compound & case & functional & remark & NQCC C_Q for ¹⁷O [MHz] \\
\hline
amorphous InGaZnO4 of low density (5.53 g/cm³) & O atom (bonded to 3 In and 1 Zn; 3.40 Å from the defect) at interstitial H (charge -1; as a hydroxyl; nearest metals Zn at 2.3 Å, In at 2.5 Å, In at 2.6 Å, In at 3.0 Å and Ga at 3.5 Å) & HSE06 on r²SCAN geometries & such values missed their lab check; a learned potential made the glass; metals trap two of the electrons, and in HSE06 such forms are almost never as stable as charge +1; includes a lasting rearrangement of the glass & -2.66 \\